Computed values

HSE06 (partly with r2SCAN force constants) + T-matrix and Boltzmann transport gives the Sn(Zn) defect in ZnInGaO₄ (R3m, no. 160) (modeled as ordered, q = +2 defects at 1E20/cm³, no phonon scattering by electrons or holes) (remark: the same calculation in r2SCAN missed its lab check on dopants that give free carriers; the defect's scattering is probably a little low; the real, disordered material conducts heat much less well) a defect contribution to the mean phonon scattering rate at 0.5 THz of 0.016 ns⁻¹, a defect contribution to the mean phonon scattering rate at 1 THz of 0.25 ns⁻¹, a defect contribution to the mean phonon scattering rate at 1.5 THz of 1.5 ns⁻¹, a defect contribution to the mean phonon scattering rate at 2 THz of 8.4 ns⁻¹, a defect contribution to the mean phonon scattering rate at 3 THz of 49 ns⁻¹ and a defect contribution to the mean phonon scattering rate at 4 THz of 38 ns⁻¹.